Computed values

Task: estimate the r²SCAN result for O24P6Sn5 (R-3).
Answer: K/G 1.41, longitudinal wave velocity 5.78 km s⁻¹, transverse acoustic velocity 3.49 km s⁻¹, average acoustic velocity 3.86 km s⁻¹, Debye characteristic temperature 484 K and minimum lattice thermal conductivity 1.3 W m⁻¹ K⁻¹

Q: What does r2SCAN shifted to the HSE06 gap give for Na2O7Pu2Rb (Cmcm)?
A: The theoretical absorption threshold measured from the band-gap energy is 0.15 eV, the energy at which direct absorption first reaches 10 per micrometre is 2.55 eV, the α_direct at λ = 589 nm is 0.00 per μm and the photovoltaic efficiency limit of a 0.5 μm film from direct optical transitions is 14.5 %.

Q: What does r2SCAN+rVV10 shifted to the HSE06 gap give for ordered Na3Sb0.5P0.5 (P-6m2)?
A: The refractive index at 589 nm (E ⊥ c) is 3.12 and the n_c(589 nm) is 3.29.

Task: estimate the r2SCAN+rVV10 result for Hf2SbTe2 (R-3m).
Answer: wavelength at the reflectance minimum 730 nm and reflectivity at the bottom of the spectral dip 28 %